## NbSe2 (niobium diselenide) in P6_3/mmc, #194, Co substitutional on Nb (CoNb) (site 2 of 2), on 1 of 12 sublattice sites
r2SCAN+rVV10 results
spin polarization near the Fermi level: 2.11 %
largest local spin magnetic moment μ_spin: 1.715 Bohr magnetons

## PtPd6Ag in Fm-3m, #225, Fe substitutional on Pd (FePd), on 1 of 24 sublattice sites
r2SCAN results
spin polarization near the Fermi level: -22.42 %
largest local spin magnetic moment μ_spin: 3.637 Bohr magnetons

## CsMnVCl6 in P312, neutral O interstitial, 27-atom cell
r2SCAN results
spin polarization near the Fermi level: 92.73 %
largest local spin magnetic moment μ_spin: 4.519 Bohr magnetons

## Co3Si in P63/mmc, Pd substituting for Si, 1 in 6
r2SCAN+rVV10 results
spin polarization near the Fermi level: -61.83 %
largest local spin magnetic moment μ_spin: 1.690 Bohr magnetons

## γ-gadolinium trihydride, neutral Li at an interstitial site (Li(i)), 24 atoms/cell
WC results
remark: doubtful
spin polarization near the Fermi level: -76.43 %

## Ir6CoGa5 in Immm, #71, (001) surface, film thickness 6.4 Å
PBEsol results
spin polarization near the Fermi level: -13.30 %

## L12-ordered CrPt3, (111) surface, film thickness 8.9 Å
HSE06 results
spin polarization near the Fermi level: 14.53 %
largest local spin magnetic moment μ_spin: 3.669 Bohr magnetons

## Zr3TiVN5 in Imm2, #44, (010) surface, film thickness 8.9 Å
r2SCAN results
remark: not the ground state; doubtful
spin polarization near the Fermi level: -4.53 %